- Sr4AgIn12 (space group Im-3m): r2SCAN average Bader volume of Sr 20.1 Å3, average Bader volume of Ag 24.9 Å3, average Bader volume of In 30.3 Å3
- FeCoAlGe (space group F-43m): r2SCAN atomic volume 11.5 Å3/atom
- Ba3AgUS6 (space group R-3c): r2SCAN+rVV10 average Bader charge of Ag 0.46 e, average Bader charge of Ba 1.49 e, average Bader charge of U 2.12 e, average Bader charge of S -1.18 e
- RaMnF5 (space group P212121): r2SCAN+U EFG tensor eigenvalue V_zz for Ra -5.95 ×10²¹ V/m², Ra-site field-gradient asymmetry parameter 0.78, EFG tensor eigenvalue V_zz for Mn -5.47 ×10²¹ V/m², Mn-site field-gradient asymmetry parameter 0.28, magnitude of e²qQ/h at the Mn site 43.6 MHz, highest nuclear quadrupole resonance frequency of manganese 12.9 MHz
- Y2CuAl3 (space group P3m1): r2SCAN wavelength of the reflectance dip 460 nm, reflectivity at the dip 39 %
- KIr2F11 (space group I4/mcm): r2SCAN average Bader charge of K 0.94 e, average Bader charge of Ir 2.52 e, average Bader charge of F -0.54 e
- CePt2B (space group P6222): r2SCAN shortest Pt–B distance 2.12 Å, shortest Ce–B distance 3.05 Å
- RhSeF (space group C2/m): r2SCAN+rVV10 shortest Rh–F distance 2.17 Å, shortest Rh–Se distance 2.36 Å
- Ba2RuPtP (space group P4/nmm): r2SCAN+rVV10 electronic density of states N(E_F) with SO coupling 0.43 per eV per atom
- AuU(PO4)2 (space group C2/m): r2SCAN+U enthalpy of formation -2.44 eV/atom
- MgNi2Ge (space group Cmcm): r2SCAN intensity reflection coefficient at 450 nm 43 %, intensity reflection coefficient at 550 nm 55 %, intensity reflection coefficient at 633 nm 55 %, intensity reflection coefficient at 650 nm 55 %
- CrPd6Sb (space group P4/mmm): r2SCAN (remark: metallic, and in good metals electrons carry most of the heat) bulk/shear modulus ratio 3.09, longitudinal sound velocity v_L 4.66 km/s, shear wave velocity 2.21 km/s, mean sound speed 2.49 km/s, θ_Debye 298 K, minimum lattice thermal conductivity 0.81 W/m·K
- YCuIn (space group P-62m): r2SCAN (remark: metallic, and in good metals electrons carry most of the heat) κ_e (Wiedemann–Franz, 300 K) 30 W/m·K, bulk/shear modulus ratio 1.73, longitudinal sound velocity v_L 4.56 km/s, shear wave velocity 2.61 km/s, mean sound speed 2.90 km/s, θ_Debye 313 K, minimum lattice thermal conductivity 0.72 W/m·K
- Sc5Bi4Se (space group I4/mmm): r2SCAN+rVV10 (remark: metallic, and in good metals electrons carry most of the heat) κ_e at room temperature (Wiedemann–Franz, r2SCAN) 12 W/m·K, bulk/shear modulus ratio 1.73, longitudinal sound velocity v_L 4.05 km/s, shear wave velocity 2.31 km/s, mean sound speed 2.57 km/s, θ_Debye 260 K, minimum lattice thermal conductivity 0.56 W/m·K
- Bi2MoO6 (space group Pbca): r2SCAN electron effective mass m* 0.37 mₑ
- SrPd2Al5 (space group Immm): r2SCAN width of the hyperbolic region 0.00 eV, interband ε_2 averaged over 800–2500 nm 34
- Ni5Au3 (space group Cmmm): r2SCAN logarithmic derivative of the magnetic moment with respect to volume 1.86, incompressibility K 183 GPa
- Al2GeS4 (space group Cccm): r2SCAN+SOC spin splitting ΔE_VB 0.00 meV, spin-splitting coefficient α_VB 0.00 eV Å, conduction-band spin splitting 0.00 meV, linear spin-splitting coefficient of the conduction band 0.00 eV Å
- La2Ni16Ga (space group R3m): r2SCAN La 5d PDOS per atom integrated over occupied states 2.5, E_F-referenced center of mass of the occupied La 5d partial DOS -2.90 eV, La 4f PDOS per atom integrated over occupied states 0.2, E_F-referenced center of mass of the occupied La 4f partial DOS -1.86 eV, Ni 3d PDOS per atom integrated over occupied states 8.8, E_F-referenced center of mass of the occupied Ni 3d partial DOS -2.03 eV
- PdBi (space group P63/mmc): r2SCAN bulk modulus 100 GPa
- double perovskite Sr2CaReO6: r2SCAN mass density 6.01 g/cm3
- Na5P3O10 (space group C2/c): r2SCAN bulk modulus 49 GPa
- AgSn2SbTe4 (space group P2/m): r2SCAN+rVV10 shortest Ag–Te distance 2.99 Å, shortest Sb–Te distance 3.06 Å, shortest Sn–Te distance 3.09 Å
- C9H14Cl2OTi (space group P21): r2SCAN+rVV10 effective hole mass along a direction tilted 22° from the normal to the b–c plane 5.2 mₑ, m_h* at 8° from [10−1] 13 mₑ, b-axis hole effective mass 25 mₑ